First-principles data

## Al2Cu2Pd2TiNb [P-4m2, tetragonal]
SCAN results
formation energy: -0.55 eV per atom

## Cd4K2Cs2AsP3 [Cm, monoclinic]
r2SCAN+D3(BJ)-ATM results
formation energy: -0.48 eV per atom

## InAl3N2P2 [P3m1]
MACE-MPA-0 (machine-learned potential) results
formation energy: -0.49 eV per atom

## ScSr2SbO6 [I4/m, tetragonal]
DFT-LDA results
remark: doubtful: it includes the strain energy of another functional's geometry
formation energy: -3.08 eV per atom

## CuPdHfSi2 [I-4m2, tetragonal]
optB88-vdW results
formation energy: -0.49 eV per atom

## Ti6BSb2 [P-62m, hexagonal]
DFT-LDA results
formation energy: -0.61 eV per atom

## Mn2LiNaCs2Te4 [C222, orthorhombic]
r2SCAN+rVV10 results
remark: not the ground state
formation energy: -1.04 eV per atom

## SrZnP [C2/m]
r2SCAN+SOC results
formation energy: -0.89 eV per atom